DFT-PBEsol run on (110)-oriented rock-salt cadmium sulphide surface, 13.4 Å film finished: calculated band gap = 0.00 eV; vs measured: bulk CdS (phase not stated): band gap 2.43 eV (298 K, direct, bulk value)
DFT-r2SCAN run on Mg2Zn2S3Se (space group P3m1), Sb substituting for Se, 1 in 4 (remark: doubtful: the moment doesn't fit the electron count, so bands are partly filled on this k-mesh) finished: calculated widest gap near the Fermi level = 1.236 eV, calculated gap between filled and empty levels = 0.000 eV
DFT-PBE run on TiTaSi2 (space group Immm), Sb substituting for Si, 1 in 16 finished: lattice constant a = 3.585 Å, lattice constant b = 4.609 Å, lattice constant c = 7.570 Å, mean distance from the doped site to its 12 nearest neighbours = 2.962 Å, change in volume per atom = 2.398 %
PET-OMat-S (machine-learned potential) run on Ga2Ta6ZnBe (space group Amm2, no. 38) finished: bulk modulus = 172 GPa